Simulation summary

| Crystal | Space group | System | Method | Remark | Result | experimental value |
|---|---|---|---|---|---|---|
| tetragonal Zr2Hf2MgCa3O12 | P42/n, tetragonal | (110) slab | DFT (r2SCAN) | - | surface energy σ 1.36 J/m² | - |
| cubic MgS | F-43m, cubic | - | DFT (r2SCAN) | - | ρ 2.06 g/cm^3; formation energy with respect to competing phases 31 meV/atom; crystal binding energy relative to isolated atoms 3.98 eV per atom | MgS (Fm-3m): cohesive energy = 185 kcal/mol (six-coordinate structure); MgS (cubic, Fm-3m): density = 2.68 g/cm³ (theoretical density) |
| HfO2(101) [P42/nmc] with a Mo2C(101) [Pbcn] overlayer | - | - | r2SCAN+rVV10 with HSE06 band edges | this method failed a lab check: a barrier's change between two metals on one substrate | Schottky barrier to the conduction band 2.61 eV; Schottky barrier to the valence band 3.69 eV | - |
| Fm-3m Au(111) on P21/c TaON(100) | - | - | r2SCAN+rVV10 | this method failed a lab check: work of separation | interfacial work of separation 0.790 J/m² | - |
| Si2CN4(100) [Aea2]/HfO2(110) [Fm-3m] junction | - | - | r2SCAN+rVV10 | - | interfacial work of separation 1.97 J/m²; shortest interfacial contact distance 1.63 Å; interfacial dipole shift 2.00 eV | - |
| NaCl(100) [Fm-3m]/SrSnO3(010) [Pnma] junction | - | - | r2SCAN+rVV10 | - | interfacial work of separation 1.20 J/m²; shortest interfacial contact distance 2.36 Å; interfacial dipole shift -0.250 eV | - |
| Ti4Ga2N | P4/mmm | (001) surface | DFT (r2SCAN) | - | surface energy σ 2.14 J/m² | - |
| TiIr3(100) [Pm-3m]/CaP(10-10) [P-62m] junction | - | - | r2SCAN+rVV10 | this method failed a lab check: work of separation | interfacial work of separation 3.21 J/m² | - |
| CdS(11-20) [P63mc]/Ag2GeS3(100) [Cmc21] junction | - | - | r2SCAN+rVV10 | - | interfacial work of separation 0.771 J/m²; shortest interfacial contact distance 2.50 Å; interfacial dipole shift 0.326 eV | - |
| tetragonal ordered W0.25Mo0.75Si2 | P4/mmm, tetragonal | - | DFT (r2SCAN) | - | G 199 GPa; elastic modulus 460 GPa | - |
| orthorhombic Co2CaO4 | Cmcm, orthorhombic | - | DFT (r2SCAN) | - | mean atomic volume 9.4 Å3/atom | - |
| Au(100) [Fm-3m]/Ga2O3(100) [C2/m] junction | - | - | r2SCAN+rVV10 | this method failed a lab check: work of separation | interfacial work of separation 0.686 J/m² | - |
| Zr(0001) on a MgF2(110) substrate | - | - | r2SCAN+rVV10 with HSE06 band edges | - | Schottky barrier to the conduction band 2.34 eV | - |
| Pt(111) on a ZrSiO4(101) substrate | - | - | r2SCAN+rVV10 | - | interface spacing 2.34 Å | - |
| Pnma HfSi(110) on F-43m BN(110), fit 2 | - | - | r2SCAN+rVV10 | - | shortest interfacial contact distance 2.00 Å; interfacial dipole shift -0.677 eV | - |
| SrTiO3(100) [Pm-3m]/Si(100) [Fd-3m], lattice match 4 | - | - | r2SCAN+rVV10 with HSE06 band edges | - | valence band offset Ev(SrTiO3) − Ev(Si) -3.03 eV; conduction band offset Ec(SrTiO3) − Ec(Si) -0.806 eV | the interface of Si with SrTiO3: valence band offset = 2 eV (Si's edge is the higher, film, epitaxial SrTiO3 on n-type Si(001), XPS), conduction band offset = 0 eV (in size, photoemission) |